DFT results

## Ba$_{2}$SrO$_{3}$ in P-3m1
r2SCAN results
barium phonon band centre: 98 cm^-1
strontium phonon band centre: 129 cm^-1
oxygen phonon band centre: 248 cm^-1